Computed values

Compound; Symmetry; Functional; Bader volume averaged over Ti sites [Å3]; Bader volume averaged over Nb sites [Å3]; Bader volume averaged over Ir sites [Å3]
TiNb2Ir; P4_2/mmc, #131; r2SCAN meta-GGA; 11.1; 15.2; 25.1